We ran DD-PBE0 on HSE06 geometries on Os on C's site in C in Fd-3m (charge -1, spin 1/2, about C3v symmetry, nucleus: C with 4 C at 1.50 to 1.56 Å and 1 Os at 2.49 Å, 2.49 Å from the atom with the most spin, mean of 3 alike) and found that its isotropic ¹³C hyperfine coupling constant is -9.60 MHz, its ¹³C anisotropic hyperfine parameter b (A∥ = a + 2b) is -0.75 MHz and its ∫(ρ↑ − ρ↓) dV over the atom's Voronoi cell is 0.012 electrons.
We ran r2SCAN on HSE06 geometries on Ti_Si–C_i in 4H-CSi (4H polytype, charge +1, spin 1/2, on the quasi-cubic site of Si, about Cs symmetry, nucleus: C with 4 Si at 1.87 to 1.89 Å, 3.05 Å from the atom with the most spin, mean of 2 alike) (remark: this charge is never the stable one; in a test radical the isotropic part was over 25% off the all-electron value) and found that its isotropic ¹³C hyperfine coupling constant is 11.8 MHz and its ¹³C anisotropic hyperfine parameter b (A∥ = a + 2b) is 2.02 MHz.